At the r2SCAN+rVV10 level, the AbA BaB AbA BaB polytype of 4-layer WS2 (sites lettered from the bottom, anions in capitals) (remark: not checked against measurements) shows a valence band maximum relative to the vacuum above (at Γ) of -5.360 eV, a share of the valence band maximum on layer 1 from the bottom of 10 %, a share of the valence band maximum on layer 2 from the bottom of 40 %, a share of the valence band maximum on layer 3 from the bottom of 40 %, a share of the valence band maximum on layer 4 from the bottom of 10 % and a conduction band minimum relative to the vacuum above (at 0.53 of the way from Γ to K) of -4.080 eV.
At the DFT (LDA) level, 4-layer MoS2 with AbA CaC AcA CbC stacking (sites lettered from the bottom, anions in capitals) (remark: not checked against measurements) shows a valence band maximum relative to the vacuum above of -5.518 eV and a conduction band minimum relative to the vacuum above of -4.662 eV.